Calculated properties

C_3≡Si• defect near the interface of SiO2 on the polar faces of 4H-SiC, 0.8 Å into the 4H-SiC from interface 1, the Si face, (0001), of 4H-SiC against SiO2, total charge 0, reaction: Si-H + H′2 → Si-H′ + HH′
functional: RPBE
remark: one path at one site in one model; an end point may not be fully relaxed; the reactants have a lower arrangement; the products have a lower arrangement; the same calculation in HSE06 missed its lab check
reaction energy (final less initial state): 0.00 eV